{"compound": "bare Ir(111)", "system": "C atom (in C2H6In; bonded to 3 H and In; one of 2 alike) of the adsorbed product of the step InMe3 → InMe2* + Me*, coverage 0.98 per nm²", "method": "r2SCAN on r2SCAN+rVV10 geometries", "remark": "the product may have lower forms", "Bader charge of C (ground state) [e]": -0.42, "Bader charge of C (with the core hole, counting its charge) [e]": -1.21, "adsorbate's gain of Bader electrons with the core hole (which overstates the charge transfer)": 0.55}
{"compound": "Si", "space_group": "Fd-3m, cubic", "system": "one-dimensional strain normal to (110), laterally clamped", "method": "r2SCAN", "remark": "on a coarse k-mesh that may miss the band edges", "band gap (at r2SCAN's highest stress) [eV]": 0.00}
{"compound": "amorphous HfO2 surface bearing 6.7 OH groups per nm²", "system": "reaction OH* + BuNH2 → C4H10N* + H2O (BuNH2 = butylamine), 1.19 nm² supercell, gas pressure 10 Pa", "method": "transition-state theory on ωB97M-V//r2SCAN+rVV10", "remark": "r2SCAN+rVV10 missed its lab check on sticking probabilities; one patch of a glass that a learned potential made", "Arrhenius activation energy of the reaction from the adsorbed state (250 °C) [eV]": 1.32, "log10 of the rate constant of the reaction from the adsorbed state in s⁻¹ (250 °C)": 0.1, "log10 of the reverse rate constant in s⁻¹ (250 °C)": 11.5, "log10 of the reaction probability per collision (250 °C)": -5.5}
{"compound": "α-quartz SiO2", "space_group": "P3221", "system": "vacancy of O next to a vacancy of O, in its lowest form at each charge", "method": "r2SCAN", "remark": "not checked against measurements", "relaxation volume (charge 0) [Å³]": -19.2, "slope of the formation energy with tensile biaxial strain in the (001) plane (charge 0) [meV/%]": 69, "slope of the formation energy with tensile strain under uniaxial stress along [100] (charge 0, minimum over orientations) [meV/%]": 1, "slope of the formation energy with tensile strain under uniaxial stress along [100] (charge 0, maximum over orientations) [meV/%]": 50}
{"compound": "gas-phase reaction SMe2 → SMe + Me", "method": "r2SCAN-D4//PBE0-D3(BJ)", "remark": "not checked against measurements", "bond dissociation enthalpy at 298 K [kJ/mol]": 281.5}
{"compound": "amorphous 4:2:3 indium-gallium-zinc oxide", "system": "O atom (bonded to 2 Ga and 2 Zn; 2.99 Å from the defect) at an O vacancy (charge 0; the missing O was bonded to 2 In and 2 Zn; nearest metals In at 1.7 Å, In at 2.2 Å, Zn at 2.2 Å, Zn at 2.6 Å and In at 3.4 Å)", "method": "r2SCAN", "remark": "not checked against measurements; a learned potential made the glass; with the core hole its sign may differ", "initial-state O 1s binding-energy shift (relative to its element's mean in the defect-free film) [eV]": 0.37, "initial-state O 1s binding-energy shift (relative to the same atom without the defect) [eV]": 0.18}
{"compound": "clean α-Al2O3(0001) surface", "system": "etch step Br2(g) → Br (on 1 Al) + Br (on 1 O) (Br2 breaking its Br-Br bond), 1.37 nm² supercell", "method": "transition-state theory on r2SCAN+rVV10", "remark": "not checked against measurements", "log10 of the rate of crossing the barrier in s⁻¹ (from the gas at 1 Torr, per free site, 600 °C)": 3.7, "log10 of the rate constant of crossing the barrier in s⁻¹ (from the adsorbed state, 25 °C)": 5.3, "log10 of the rate constant of crossing the barrier in s⁻¹ (from the adsorbed state, 250 °C)": 8.4, "log10 of the rate constant of crossing the barrier in s⁻¹ (from the adsorbed state, 600 °C)": 10.0}
{"compound": "single H trapped at an O vacancy in amorphous In–Zn–O with an In:Zn cation ratio of 1:5", "method": "HSE06 (relaxed in HSE06)", "remark": "a learned potential made the glass; not checked against measurements; leaves out levels buried in the valence band; some of its traps are shallow in r2SCAN, and may ionise in a larger cell", "standard deviation over sites of the filled Kohn-Sham defect level (charge -1) [eV]": 0.28}
{"compound": "H-Ge(111) surface with each top Ge atom singly terminated", "system": "etch step (*Ge)2GeF2 + HF(g) → (*Ge)GeF3 + *GeH (HF breaking the Ge-Ge back bond; once the site has reacted with 1 HF), 1.25 nm² supercell", "method": "rev-vdW-DF2//r2SCAN+rVV10", "remark": "not checked against measurements", "adsorption energy before reaction (negative if bound) [eV]": -0.39, "reaction energy (from the separated reactants to the product) [eV]": 0.02}
{"compound": "low-density a-InGaZnO4 (ρ = 5.53 g/cm³)", "system": "H atom (of a hydroxyl; nearest O at 0.981 and 2.05 Å; its O has Ga at 2.03 Å (which has 5 O), In at 2.08 Å (4 O)) at interstitial H (charge +1; as a hydroxyl; nearest metals Ga at 2.4 Å, In at 2.7 Å, Ga at 2.8 Å, Zn at 2.9 Å and In at 3.5 Å)", "method": "r2SCAN", "remark": "such values missed their lab check, which had only other elements; a learned potential made the glass", "quadrupole coupling C_Q of ²H [MHz]": 0.252, "field-gradient asymmetry η": 0.09}
{"compound": "the aqueous cleavage of the In-P bond of InCl2(H2O)-PH2 (a cluster model of InP) by acid hydrolysis with H3O⁺", "system": "3 further explicit waters, etchant at 1 mol/L, hydrolysis", "method": "PBE0-D3(BJ)/SMD//B3LYP-D4", "remark": "this method missed its lab check; the metal has fewer neighbors than in many solids, so may react far more easily than its film; the metal may hold too few waters; ωB97M-V's barriers on metals are below measured ones", "Gibbs energy barrier at 25 °C (largest rise from the reactants or any minimum reached first) [kJ/mol]": 62.2, "log10 of the Eyring rate per bond in s⁻¹ (25 °C, 1 mol/L of etchant)": 1.9}
{"compound": "gaseous GaF3(py)", "system": "name: trifluoro(pyridine)gallium", "method": "binary-encounter-Bethe (BEB) theory on Hartree-Fock orbitals with an ωB97M-V threshold", "remark": "not checked against measurements", "total electron-impact ionization cross section at 12 eV [Å²]": 0.105, "total electron-impact ionization cross section at 15 eV [Å²]": 0.695, "total electron-impact ionization cross section at 20 eV [Å²]": 2.95, "total electron-impact ionization cross section at 30 eV [Å²]": 7.74, "total electron-impact ionization cross section at 50 eV [Å²]": 12.9, "total electron-impact ionization cross section at 70 eV [Å²]": 14.8}
{"compound": "gaseous AlH(tBu)⁺", "system": "singlet, cation of: (tert-butyl)hydridoaluminium", "method": "ωB97X-D3(BJ)", "zero-point energy [eV]": 3.469}
{"compound": "ordered Hf0.5Zr0.5O2", "space_group": "Pc, monoclinic", "system": "H-La pair (H_{i}–La_{Hf}), polar orthorhombic polymorph, Hf/Zr ordered in alternate (001) layers, net charge 0, local symmetry C1", "method": "HSE06 at r2SCAN's lattice", "bond length H-O (at the defect) [Å]": 0.969, "distance H···O (to the nearest acceptor that the defect's H faces) [Å]": 1.928}
{"compound": "Cu", "space_group": "Fm-3m", "system": "solute Sn on the (111) surface, unreconstructed, with the B step (close-packed, with a triangular microfacet), on the vicinal (332) surface with terraces 11.7 Å wide, one Sn per 7.6 Å of step, with Sn as an adatom on the terrace, in an fcc hollow", "method": "PBEsol", "remark": "not checked against measurements; on a coarse k-mesh", "energy above its best site as an adatom on the terrace [eV]": 0.02}
{"compound": "formation of HCOO* and H* from HCOOH* on the Mo(110) slab with Cp preadsorbed at a surface density of 2.3 nm⁻²", "system": "1.75 nm² surface supercell", "method": "RPBE//rev-vdW-DF2", "remark": "any barrier to entering the layer is left out", "energy of the transition state relative to the gas-phase reactant [eV]": 0.20}
{"compound": "gaseous GaMe2(nPr)", "system": "name: dimethyl(propyl)gallium", "method": "binary-encounter-Bethe (BEB) theory on Hartree-Fock orbitals with an ωB97M-V threshold", "remark": "not checked against measurements", "electron-impact ionization rate coefficient (Maxwellian electrons, kT = 2 eV) [m³/s]": 3.9e-16, "electron-impact ionization rate coefficient (Maxwellian electrons, kT = 3 eV) [m³/s]": 3.2e-15, "electron-impact ionization rate coefficient (Maxwellian electrons, kT = 5 eV) [m³/s]": 2.2e-14, "electron-impact ionization rate coefficient (Maxwellian electrons, kT = 10 eV) [m³/s]": 1.2e-13}
{"compound": "W on the Ti site at the (011) twin boundary in C54 TiSi2", "system": "most stable site, one solute atom per 1.13 nm², with a the shortest axis and c the longest", "method": "r2SCAN", "shortest W-Si distance from the solute [Å]": 2.50, "shortest W-Ti distance from the solute [Å]": 3.18, "Bader charge of the W solute [e]": 0.13, "Voronoi volume of the W solute [Å³]": 14.0}
{"compound": "substitutional Ti on Ni sites at the (110) twin boundary of MnP-type NiSi", "system": "one impurity atom per 0.68 nm²", "method": "r2SCAN", "remark": "not checked against measurements; the fracture surfaces are metastable", "Rice-Wang change in the work of separation per solute atom (negative if embrittling) (solute left where the cleavage finds it) [eV]": -0.12, "change in the work of separation per area (solute left where the cleavage finds it) [J/m²]": -0.03, "free-surface segregation energy from a substitutional site in bulk NiSi (negative if bound) (solute left where the cleavage finds it) [eV]": -0.83}
{"compound": "the gas-phase ion-pair formation e⁻ + TaMe4 → TaMe3⁺ + CH3⁻ + e⁻", "method": "ωB97M-V//ωB97X-D3(BJ)", "remark": "not checked against measurements; a structure keeps a stray imaginary mode", "thermochemical threshold energy at 0 K [eV]": 9.22}
{"compound": "amorphous 1:3:6 indium-gallium-zinc oxide", "system": "Ga atom (bonded to 5 O; 2.38 Å from the defect) at interstitial H (charge +1; as a hydroxyl; nearest metals Zn at 2.4 Å, Ga at 2.4 Å, Ga at 2.5 Å, Ga at 2.5 Å and Zn at 2.6 Å)", "method": "r2SCAN", "remark": "not checked against measurements; a learned potential made the glass; includes a lasting rearrangement of the glass; without the cell's charged background, about 0.2 eV higher per unit of positive charge; with the core hole its sign may differ", "initial-state Ga 1s binding-energy shift (relative to its element's mean in the defect-free film) [eV]": 0.25, "initial-state Ga 1s binding-energy shift (relative to the same atom without the defect) [eV]": 0.18}
{"compound": "NH2/NH-terminated β-Si3N4(0001) (6.0 NH2 nm⁻², 6.0 NH nm⁻²)", "system": "reaction N-H* + RuCp2 → N-Ru(C5H5)* + CpH (first ligand exchange), surface cell area 1.50 nm²", "method": "ωB97M-V//r2SCAN+rVV10", "remark": "not checked against measurements", "adsorption energy before reaction (negative if bound) [eV]": -0.62, "reaction energy (from the separated reactants to the separated products) [eV]": 2.83, "reaction energy (from the separated reactants to the separated products, at the best site found) [eV]": 2.13, "reaction energy (from the separated reactants to the adsorbed products, before desorption) [eV]": 1.67, "desorption energy of the gaseous product [eV]": 1.16}
{"compound": "4H-SiC", "system": "Ge replacing C (Ge_{C}), 4H, hexagonal C site, charge state +1, 1 unpaired electron, defect concentration 1×10²⁰ cm⁻³, free-carrier scattering neglected", "method": "PBEsol (partly with r2SCAN force constants) + T-matrix and Boltzmann transport", "remark": "the same calculation in r2SCAN missed its lab check on dopants that give free carriers; the defect's scattering is probably a little low; leaves out scattering by the defect's spin or reorientation; rough, as its electronic state depends on the k-points; sensitive to a small gap between the defect's levels", "mean phonon-defect scattering rate from the force-constant change alone (2 THz) [ns⁻¹]": 0.71, "mean phonon-defect scattering rate from the force-constant change alone (3 THz) [ns⁻¹]": 3.8, "mean phonon-defect scattering rate from the force-constant change alone (4 THz) [ns⁻¹]": 14, "mean phonon-defect scattering rate from the force-constant change alone (6 THz) [ns⁻¹]": 97, "mean phonon-defect scattering rate from the force-constant change alone (8 THz) [ns⁻¹]": 200, "mean phonon-defect scattering rate from the force-constant change alone (12 THz) [ns⁻¹]": 94}
{"compound": "HCl adsorbed on an isolated graphene sheet", "system": "non-dissociative adsorption, θ = 0.77 nm⁻²", "method": "RPA@PBEsol//r2SCAN+rVV10", "remark": "not checked against measurements", "adsorption energy (negative if bound) [eV]": -0.12}